DFT results

1. Ir3Co [P-6m2], Ni substituting for Co, 1 in 9: GGA-PBEsol mean density of states in a window of roughly ±0.4 eV centred on E$_{F}$ 1.178 states/eV per atom, degree of spin polarisation around E$_{F}$ -0.69 %, total spin magnetic moment of the cell 15.61 μB, largest on-site spin moment 1.652 μB
2. orthorhombic Na$_{2}$FeSe$_{2}$ [Ibam, #72]: r²SCAN (remark: not the ground state) largest on-site spin moment 3.398 μB
3. YMn8Fe4 [I4/mmm, no. 139]: r²SCAN mean density of states in a window of roughly ±0.4 eV centred on E$_{F}$ 0.961 states/eV per atom, degree of spin polarisation around E$_{F}$ -45.86 %, largest on-site spin moment 3.756 μB
4. RaSrNiWO6 [F-43m], N substituting for O, 1 in 24: r²SCAN+rVV10 (remark: not the ground state; doubtful: the moment doesn't fit the electron count, so bands are partly filled on this k-mesh) total spin magnetic moment of the cell 7.667 μB, largest on-site spin moment 1.738 μB